DFT results

- tetragonal lithium vanadium nitride LiVN2 [#122]: PET-MAD-S 1.6 (machine-learned potential) (remark: without LO-TO splitting) ω_max(Γ) 839 cm-1
- tetragonal intermetallic AgAuIn4 [#123]: PET-OMat-S (machine-learned potential) (remark: without LO-TO splitting) ω_max(Γ) 133 cm-1
- hexagonal indium tin antimonide InSnSb [#186], +2.4% axial strain along [0001] at fixed cross-section: PBEsol (remark: without LO-TO splitting) ω_max(Γ) 133 cm-1
- ZnTeO4 [P2/c]: MACE-MPA-0 (machine-learned potential) (remark: without LO-TO splitting) ω_max(Γ) 693 cm-1
- hexagonal zirconium monocarbide (ZrC) [#191]: PBEsol (remark: without LO-TO splitting) ω_max(Γ) 654 cm-1
- C54 Al2Ru, +1% (100) biaxial strain, out-of-plane dimension fixed: PBEsol (remark: without LO-TO splitting) ω_max(Γ) 457 cm-1
- cubic aluminum germanide Al3Ge [#221]: PBEsol+D3(BJ) (remark: without LO-TO splitting) ω_max(Γ) 309 cm-1
- rhombohedral titanium gallium carbide Ti2GaC [#160]: HSE06 (remark: without LO-TO splitting) ω_max(Γ) 673 cm-1